DFT results

Q: What does HSE06 ΔSCF on r2SCAN+rVV10 geometries give for a surface Mg atom (bonded to 5 O, and to N of the adsorbate; level with the adsorbate-free surface's top heavy atom) beside intact adsorbed aniline on bare MgO(100) (coverage 0.71 per nm²)?
A: The core-level Mg 2p3/2 binding-energy shift (relative to the substrate's own line) is 0.44 eV.